Simulation summary

* CaMg2S3 (space group Immm, no. 71), (0 1 0)-oriented surface, 5.4 Å slab: PBEsol theoretical minimum direct energy gap 3.201 eV